Calculated properties

| compound | system | functional | remark | ΔE_IS(V 2p3/2) relative to V bonded to O and 3 Cl in gaseous VOCl3 [eV] |
|---|---|---|---|---|
| α-cristobalite SiO2(101) surface with 4.9 single silanol groups per nm² | V atom (in Cl3V; bonded to 3 Cl, and to 2 O of the surface) of the adsorbed product of the step O-H* + VCl4 → O-VCl3* + HCl, 0.61 nm⁻² coverage | r2SCAN ΔSCF on r2SCAN+rVV10 geometries | not checked against measurements; the product may have lower forms; about the mean of a spin-split line; less sure for a transition metal in a compound | -0.80 |